According to r²SCAN+rVV10, the band of the O-H stretch of weakly hydrogen-bonded OH bonded to Hf and Si (one mode per cell) at the reacting site after the step O-HfCl3* + MeOH → O-HfCl2(OMe)* + HCl (earlier: HfCl4 binds at O-H and loses Cl as HCl) on (101) surface of α-cristobalite SiO2 with 4.9 Q³ silanols/nm² (1.6 nm² cell) (remark: the product may have lower forms) has a ⟨d⟩ of the stretching bonds of 0.972 Å, a Cartesian spring constant between the bonded atoms along the internuclear axis of 45.1 eV/Å² and a d(H···O) of 2.44 Å.